With the Boltzmann equation for a metal (r2SCAN, scaled by Ziman's formula, with PBEsol's spin-orbit correction), we obtain for CaPtCd (Pnma) a r2SCAN Ziman electron-phonon resistivity at 77 K, SOC-corrected where applicable of 2.88 μΩ·cm.
Calculations on Sr<sub>2</sub>CaP<sub>2</sub> (Cmc2<sub>1</sub>) with AMSET without the carriers' screening of phonons (r2SCAN's bands fitted to HSE06's, with spin-orbit coupling) yield a fraction of electron scattering due to polar phonons in the pure crystal at 600 K of 97 %, a thermoelectric power factor (PF) anisotropy ratio, best/worst axis, with electron doping optimised for the best axis (AMSET, T = 600 K) of 16.4, a maximum n-type power factor along the best axis at 600 K (AMSET) of 5.7 μW/(cm K²), an AMSET n-type conductivity at 600 K for n = 10¹⁹ cm⁻³ of 22 S/cm and an electron mobility at n = 10¹⁹ cm⁻³ and 600 K (AMSET) of 14 cm²/(V s).
Calculations on the (110) surface plane of Li<sub>3</sub>YMg<sub>4</sub> (Im-3m) with DFT (r2SCAN) yield a surface energy per unit area of 0.54 J m-2.
Calculations on LiZnPO<sub>4</sub> (Pna2<sub>1</sub>) (start: r²SCAN) with G0W0@r2SCAN yield a lowest direct QP gap from one-shot GW starting from r2SCAN of 7.80 eV and a G₀W₀/r²SCAN gap difference E<sub>g</sub>(direct) − E<sub>g</sub>(fundamental) of 0.00 eV.
With HSE06, on the structure from r2SCAN+U, we obtain for FeTi<sub>2</sub>O<sub>5</sub> (Cmcm) an electronic part of the relative permittivity (ε<sub>el</sub>) of 5.06.
With Boltzmann equation in r2SCAN, we obtain for TiS2 (Pnma) a ratio of coherence conductivity κ<sub>c</sub> to total lattice thermal conductivity κ<sub>L</sub> at room temperature (BTE with the r2SCAN functional) of 14.00 %, a lattice thermal conductivity anisotropy ratio κ<sub>max</sub>/κ<sub>min</sub> at room temperature (BTE, r2SCAN) of 2.53, a lattice contribution to the thermal conductivity along the least conducting axis at room temperature, calculated by solving the BTE with the r²SCAN functional of 2.13 W/m-K, a mean relative spectral width of the phonon modes at room temperature from Boltzmann transport theory at the r²SCAN level of 3.00 % and an orientationally averaged κ<sub>lat</sub> at room temperature from r2SCAN of 3.74 W/m-K. In the lab, TiS2 (P-3m1) shows a thermal conductivity of 4.3 W/(m K) (single crystal, 300 K, total, Ti self-intercalated crystal).
With Boltzmann equation in PET-MAD, on a structure that the potential relaxed and DFT didn't, we obtain for CuHg<sub>2</sub>AlTe<sub>4</sub> (Pmn2<sub>1</sub>) (temperature: 300) a mean LTC at room temperature (phonon Boltzmann equation, machine-learned force field) of 1.26 W/m-K, a largest principal value of the lattice thermal conductivity tensor at room temperature (machine learning interatomic potential, phonon BTE) of 1.34 W/m-K, a smallest principal value of the MLIP-based BTE lattice thermal conductivity tensor at room temperature of 1.13 W/m-K, a MLIP-based Boltzmann-transport lattice thermal conductivity anisotropy (highest/lowest direction) at room temperature of 1.18, a mean lattice contribution to the thermal conductivity at room temperature with all elements monoisotopic (Boltzmann equation, machine-learnt potential) of 1.26 W/m-K and a mean ratio of phonon linewidth to phonon frequency at room temperature from the Boltzmann equation with MLIP force constants of 3.80 %.
With r2SCAN, from the optical spectrum, we obtain for PbTaS2 (P63/mmc) a Drude plasma frequency of 4.70 eV.
With DFT (PBEsol), we obtain for the (112) surface plane of LaAu<sub>3</sub>In<sub>4</sub> (P4/mmm) a WF of 4.12 eV.
With DFT (r2SCAN), we obtain for Hf<sub>5</sub>Sn<sub>3</sub>B (P6<sub>3</sub>/mcm) a net magnetic moment μ of 0.00 μ_B/atom.
With Boltzmann equation in r2SCAN+U, with Ba's mass set to 87.6, we obtain for Ba<sub>4</sub>Cu<sub>2</sub>O<sub>7</sub> (P2<sub>1</sub>/c) (temperature: 300, mass of: Ba, mass: 87.6) a κ<sub>l</sub>,avg (300 K, BTE, r2SCAN+U, mass of one element modified) of 4.07 W/m-K, a phonon thermal conductivity κ<sub>ph</sub> in the best heat-conducting direction at room temperature with the mass of one atomic species altered (Boltzmann transport, r2SCAN with a Hubbard U correction) of 4.18 W/m-K, a minimum over directions of the lattice thermal conductivity κ<sub>l</sub> at room temperature from r2SCAN+U Boltzmann transport with mass substitution on one element of 3.97 W/m-K, a lattice thermal conductivity anisotropy ratio κ<sub>max</sub>/κ<sub>min</sub> at room temperature (BTE, r2SCAN+U, one element's mass changed) of 1.05, an average isotopically pure lattice thermal conductivity at room temperature (BTE, r2SCAN+U, atomic mass of one element modified) of 4.07 W/m-K and an average phonon linewidth-to-frequency ratio at room temperature from the r2SCAN+U Boltzmann transport equation with the mass of one element modified of 2.62 %.
Calculations on MgNiGe<sub>2</sub>O<sub>6</sub> (C2/c) with Boltzmann equation in the hybrid HSE06 (remark: without scattering by spins) yield a ratio of κ<sub>L</sub> along the most conductive direction to that along the least conductive at room temperature (Boltzmann transport, HSE06) of 1.91, a phonon thermal conductivity κ<sub>ph</sub> in the direction where it is lowest, from the Boltzmann equation with HSE06 at room temperature of 8.94 W/m-K and a HSE06 lattice thermal conductivity κ<sub>lat</sub> at room temperature, averaged over x, y and z of 11.72 W/m-K.
Calculations on ordered Cd<sub>0.5</sub>Zn<sub>0.5</sub>PbAs<sub>2</sub> (I-4) with r2SCAN+rVV10 yield a net magnetic moment μ of 0.00 μ_B/atom.
With ensemble Monte Carlo (on r2SCAN's valleys corrected by HSE06), we obtain for Li<sub>2</sub>SnN<sub>2</sub> (P-3m1) a mean electron velocity over the first 50 nm of travel (E = 100 kV/cm) of 1.60 10⁷ cm/s and a drift velocity of electrons in an electric field of 100 kV/cm of 1.71 10⁷ cm/s.
Calculations on Ba2GdReO6 (Fm-3m) with DFT (r2SCAN) yield a ρ of 7.87 g/cm³, a decomposition energy ΔE<sub>d</sub> (compound minus competing phases) of -14 meV per atom, a cohesive energy (E<sub>coh</sub>) of 6.14 eV per atom and a N(E<sub>F</sub>) of 0.40 per eV per atom.
Calculations on Cr<sub>5</sub>(PO<sub>4</sub>)<sub>4</sub> (P-1) with r2SCAN+U (remark: the magnetic order is undecided) yield a maximum local magnetic moment of 3.10 μB, a magnetisation μ<sub>0M</sub> of 0.16 T and an E(lowest non-FM order) − E(FM) of -8 meV per magnetic atom.